{"formula": "orthorhombic Ba2MgPt2", "sg": "#72", "xc": "r2SCAN", "mean interband ε2 from 800 to 2500 nm": 17}
{"formula": "tetragonal Y2CoAl", "sg": "#123", "xc": "r2SCAN", "net magnetic moment [μB per atom]": 0.0}
{"formula": "monoclinic NaTlBeCl4", "sg": "#11", "xc": "r2SCAN shifted to the HSE06 gap + SOC", "refractive index at 589 nm (at 8° from a)": 1.82, "refractive index at 589 nm (along b)": 1.84, "refractive index at 589 nm (nearly perpendicular to the ab plane)": 1.87}
{"formula": "monoclinic La4IrPt2", "sg": "#12", "xc": "r2SCAN", "states at Fermi level with spin-orbit coupling [per eV per atom]": 0.68, "cohesive energy with spin-orbit coupling [eV/atom]": 5.51}
{"formula": "tetragonal Ca2Pt4SnSi3", "sg": "#115", "xc": "r2SCAN", "mean Bader charge (Ca) [e]": 1.45, "mean Bader charge (Pt) [e]": -1.48, "mean Bader charge (Sn) [e]": 0.69, "mean Bader charge (Si) [e]": 0.78}
{"formula": "orthorhombic MoFe3Pt4", "sg": "#51", "xc": "r2SCAN", "states at Fermi level with spin-orbit coupling [per eV per atom]": 0.48}
{"formula": "orthorhombic AgBiOF2", "sg": "#63", "xc": "r2SCAN", "field gradient Vzz (O) [×10²¹ V/m²]": -3.64, "field gradient's asymmetry (O)": 0.43, "quadrupole coupling size (O) [MHz]": 2.26, "highest NQR line (O) [MHz]": 0.654, "field gradient Vzz (F) [×10²¹ V/m²]": 3.43, "field gradient's asymmetry (F)": 0.22}
{"formula": "Ta2Nb3B6", "sg": "Cmmm", "xc": "r2SCAN", "shear modulus [GPa]": 222, "Young's modulus [GPa]": 531, "Poisson ratio": 0.20, "density [g/cm³]": 9.92, "hydrostatic bulk modulus [GPa]": 291, "universal anisotropy index": 0.10}